Calculations on In2AlSb2As (Imm2) with MACE-MPA-0 (machine-learned potential) yield an E<sub>f</sub> of -0.17 eV/atom.

With PET-OMAD-S (machine-learned potential), we obtain for Al<sub>6</sub>GaYN<sub>8</sub> (Pm) an E<sub>f</sub> of -1.30 eV/atom.

Calculations on AlIn<sub>2</sub>P<sub>3</sub> (I-4m2) with r2SCAN (remark: doubtful: it includes the strain energy of another functional's geometry) yield an E<sub>f</sub> of -0.48 eV/atom.

Calculations on ordered Sn<sub>0.25</sub>Ge<sub>0.75</sub>I<sub>2</sub> (P-6m2) with rev-vdW-DF2 yield an E<sub>f</sub> of -0.56 eV/atom.

With PBE, we obtain for Sn<sub>4</sub>Ge<sub>2</sub>Se<sub>3</sub>Te<sub>3</sub> (P3m1) (remark: doubtful: it includes the strain energy of another functional's geometry) an E<sub>f</sub> of -0.27 eV/atom.

In the lab, VS (B8, P63/mmc) shows a formation enthalpy of -188 kJ/mol (298 K). Calculations on VS (Pnma) with PET-MAD-S 1.6 (machine-learned potential) yield an E<sub>f</sub> of -1.06 eV/atom.

Calculations on Ta<sub>3</sub>Si<sub>5</sub>Ge<sub>8</sub> (Pmm2) with PBE yield an E<sub>f</sub> of 0.46 eV/atom.

With PBEsol, we obtain for ordered InP<sub>0.25</sub>As<sub>0.5</sub>Sb<sub>0.25</sub> (Pmm2) an E<sub>f</sub> of -0.15 eV/atom.

Calculations on Pb2ZrTiO6 (Pmm2) with LDA (remark: doubtful: it includes the strain energy of another functional's geometry) yield an E<sub>f</sub> of -2.67 eV/atom.

With PBE, we obtain for Ta<sub>2</sub>AlLuO<sub>8</sub> (P2) an E<sub>f</sub> of -3.15 eV/atom.

With PBE+D3(BJ), we obtain for ordered MoS<sub>0.75</sub>Se<sub>1.25</sub> (P3m1) (P3m1 chemical order, 25% hetero-pairs) an E<sub>f</sub> of -0.79 eV/atom.

With MACE-MPA-0 (machine-learned potential), we obtain for CdSn3O4 (P4/mmm) an E<sub>f</sub> of -1.01 eV/atom.

With revTPSS, we obtain for ordered Na<sub>0.5</sub>Li<sub>0.5</sub>BiO<sub>3</sub> (R32) (remark: doubtful: it includes the strain energy of another functional's geometry) an E<sub>f</sub> of -1.16 eV/atom.

Calculations on ordered InGa<sub>0.5</sub>Al<sub>0.5</sub>O<sub>3</sub> (R3) with PBE yield an E<sub>f</sub> of -1.92 eV/atom.

Calculations on ordered In<sub>0.25</sub>Ga<sub>0.25</sub>Al<sub>0.5</sub>P<sub>0.75</sub>As<sub>0.25</sub> (Amm2) (Amm2 chemical order, 50% hetero-pairs) with LDA (remark: doubtful: it includes the strain energy of another functional's geometry) yield an E<sub>f</sub> of -0.41 eV/atom.

Calculations on Pt<sub>3</sub>FeZr<sub>2</sub> (R-3m) with PET-OMat-S (machine-learned potential) yield an E<sub>f</sub> of -0.74 eV/atom.